DFT results

compound; symmetry; case; theory; result
HfTi₂B₆; R3̄m; (011̄2) slab; DFT-r2SCAN; surface energy γ 3.22 J m-2
Y₂Hf₃N₆; C2/m; -; DFT-HSE06; average volume per atom 13.8 A^3/atom
BeB₁₂H₁₂; R3̄; -; DFT-r2SCAN; magnetic moment 0.00 Bohr magnetons per atom
MgPt₂Si; P6₃/mmc; -; DFT-r2SCAN; bulk modulus B 162 GPa
NaLiMgSiTe4; P21/m; -; DFT-HSE06; "calculated Eg (direct) 1.35 eV; calculated band gap with SOC 1.25 eV; theoretical density 3.69 g cm⁻³; energy above the lowest-energy combination of other phases 134 meV/atom"
Cs₂GaNbSe₅; C2; -; r2SCAN+rVV10; average volume per atom 31.7 A^3/atom
YPd; Pm3̄m; -; r2SCAN with the RPA's correction; RPA-corrected average energy of a set of vacancies 1.26 eV
CsRbWMo2Tc3Sb3Se3; P21/m; -; HSEsol; calculated electronic band gap 0.45 eV